First-principles data

tetragonal Rh₄Zn₃P (I4/mmm) by HSE06 → theoretical band gap 0.0 eV
monoclinic CoCrRhSe₄ (Cm), uud state by r2SCAN (remark: doubtful) → energy relative to the parallel start 87.10 meV per Cr atom
alpha-CF4 (C2/c), +1.5% biaxial strain in the (001) plane, other dimensions held by rVV10 → theoretical smallest direct gap 9.007 eV
MAX-phase Ta₂GaC, -2% (0001) biaxial strain by r2SCAN → strain normal to the (0001) plane 1.835 %